Simulation summary

| Formula | Functional | Remark | Result |
|---|---|---|---|
| GaAs0.875P0.125/GaAs0.5P0.5 interface, pseudomorphic on In0.0625Ga0.9375P(001) | HSE06 + SOC | - | electron barrier from the first layer into the second 0.014 eV; hole barrier from the first layer into the second 0.257 eV; calculated first layer's gap 1.602 eV; calculated second layer's gap 1.873 eV |
| P-4m2 Ga2AsP(112) [zincblende (110)] on Fd-3m Ge(110), fit 2 | r2SCAN+rVV10 | not checked against measurements | valence offset (film less substrate) -0.71 eV; conduction offset (film less substrate) 0.32 eV |
| hexagonal indium nitride (11-20) on cubic cadmium sulfide (110) | r2SCAN+rVV10 | - | work of separation 0.85 J/m²; shortest distance across 2.21 Å; interface dipole -0.53 eV |
| hexagonal Ti3Se4 (11-20) on a hexagonal indium nitride (10-10) substrate | r2SCAN+rVV10 with HSE06 band edges | this method failed a lab check: a barrier's change between two metals on one substrate | electron barrier -0.84 eV; hole barrier 1.53 eV |
| cubic magnesium stannide (111) on cubic cesium lead chloride (100) | r2SCAN+rVV10 | - | work of separation 0.75 J/m²; shortest distance across 2.39 Å; interface dipole -0.52 eV |
| cubic boron arsenide (110) on trigonal praseodymium oxyselenide (01-11) | r2SCAN+rVV10 | - | work of separation 0.55 J/m²; shortest distance across 1.42 Å; interface dipole 0.74 eV |
| P4/mbm Hf3Ge2(100) on Pmn21 Cu2CdSiSe4(010) | r2SCAN+rVV10 | this method failed a lab check: work of separation | work of separation 2.05 J/m² |
| film of Mg0.8Al0.2O1.1 on 4H-SiC | dielectric-dependent PBE0 | a learned potential made the glass | calculated insulator gap 6.066 eV |
| tetragonal Si3Ge (112) [diamond structure (110)]/tetragonal copper aluminum diselenide (110) junction | r2SCAN+rVV10 with HSE06 band edges | not checked against measurements | valence offset (film less substrate) 0.97 eV; conduction offset (film less substrate) -0.52 eV |
| nickel germanide/zinc sulfide (110) | r2SCAN with HSE06 band edges | this method failed a lab check: a barrier's change between two contacts on one III–V crystal; this method failed a lab check: a barrier's change between two nitrides or other such compounds on Si or Ge | electron barrier 1.66 eV; hole barrier 1.70 eV |
| Zr3Cu4Si2 on InP(001) | DFT-r2SCAN | - | interface energy 0.08 J/m² |
| cubic cobalt monosilicide (110) on orthorhombic molybdenum trioxide (100) | r2SCAN+rVV10 | - | shortest distance across 1.61 Å; interface dipole -1.34 eV |
| orthorhombic lanthanum scandate (100) on cubic FeCo (110) | r2SCAN+rVV10 | an idealized interface; this method failed its lab check | inverse interface capacitance with frozen ions -0.7 m²/F; added equivalent oxide thickness with frozen ions -0.2 Å |
| zirconium disilicide/silicon (100), with segregated Er | r2SCAN with HSE06 band edges | this method failed its lab check; 4f levels left out | electron barrier 0.36 eV; hole barrier 0.76 eV |
| film of Si0.7La0.3O1.85 on gallium nitride | r2SCAN with hybrid band edges | a learned potential made the glass | hole barrier 1.417 eV |
| chalcopyrite silver gallium telluride (101)/tetragonal cadmium tin arsenide (101) junction, coincidence cell 2 | r2SCAN+rVV10 with dielectric-dependent hybrid r2SCAN band edges | this method missed its lab check | valence offset (film less substrate) -0.34 eV; conduction offset (film less substrate) 0.63 eV |